At the hybrid DFT (HSE06) level, Pt on the Zr site (Pt$_{\mathrm{Zr}}$) in monoclinic zirconium oxide (charge -3, spin 1/2, about C1 symmetry, nucleus: Zr with 7 O at 2.08 to 2.31 Å and 1 Pt at 2.79 Å, 2.79 Å from the atom with the most spin) (remark: hardly checked against measurements for such a metal; this charge is never the stable one; the isotropic part is numerically unsure by about 3 MHz; the isotropic part lacks core polarization) shows a ⁹¹Zr Fermi contact term A$_{iso}$ of 1.93 MHz. According to PBEsol on HSE06 geometries, La on Zr's site next to Si on Hf's site in HfZrO4 (space group Pc) (polar orthorhombic phase, Hf and Zr in alternate (001) planes, charge 0, spin 1/2, about C1 symmetry, nucleus: Zr with 7 O at 2.03 to 2.41 Å, 2.05 Å from the atom with the most spin) (remark: a lower, rearranged state exists; the isotropic part is numerically unsure by about 3 MHz; the isotropic part lacks core polarization) has a ⁹¹Zr Fermi contact term A$_{iso}$ of 6.82 MHz.